Simulation summary

2H delafossite YCuO$_2$ by r2SCAN+rVV10 -> mean atomic volume 15 Å³ per atom
KPd$_3$IrTe$_5$ (No. 160) by r2SCAN+rVV10 -> calculated energy band gap 0.0 eV
ScTh$_2$Te$_4$ (No. 12) by the learned potential PET-MAD, at its own relaxed structure and not DFT's -> V$_0$ (MLIP-relaxed structure) 33.72 Å³ per atom, formation energy from a machine learning potential at its own optimized geometries -1.372 eV atom⁻¹, ΔE$_{MLIP}$ vs. competing phases (all phases MLIP-relaxed) 50 meV/atom
BaNb$_2$Te$_4$ (No. 25) by r2SCAN+rVV10 -> density ρ 6.42 g/cm3, formation energy with respect to competing phases 145 meV/atom, cohesive energy per atom 4.54 eV atom⁻¹
GeBrF (No. 62) by HSE06 hybrid DFT -> calculated smallest valence-to-conduction band separation at the same k-point 4.21 eV
NiGeS (No. 31) by r2SCAN meta-GGA -> formation enthalpy -0.4 eV atom⁻¹
SrHg(SCN)$_4$ (No. 23), gap: HSE06, wavelength: 589, thickness: 500 by r2SCAN with independent particles and HSE06's gap -> ion-clamped dielectric constant within the independent-particle approximation (IPA) 3.73
MnFeCoSi (F-43m) by r2SCAN meta-GGA -> fully quasi-harmonic mean linear thermal expansivity at room temperature computed with r2SCAN 9.3 ppm/°C, percentage of the positive CTE contribution offset by negative-Grüneisen modes at room temperature (r2SCAN) 0.0 %